DFT results

MoIr4Al5 (space group P4/mmm, No. 123) by r²SCAN+rVV10 (remark: doubtful: it includes the strain energy of another functional's geometry) -> heat of formation -0.9 eV atom⁻¹
MgY2Al (space group Fm-3m, No. 225) by PET-OMAD-S (machine-learned potential) -> cell volume per atom 24 Å³/atom
AuRh3 (space group P-6m2, No. 187) by DFT (PBEsol) -> C13 180.4 GPa, C33 367.2 GPa, C44 48.97 GPa, direction-averaged Drude plasma frequency 5.958 eV, in-plane Drude plasma frequency 6.216 eV, intraband plasma energy for polarisation parallel to the c axis 5.406 eV
half-Heusler ZrRuTe, uniaxially strained by +1.6% along [111] by WC -> E_strained − E_unstrained 2.763 meV/atom, longitudinal stress in uniaxial tension (+) or compression (−) 2.646 GPa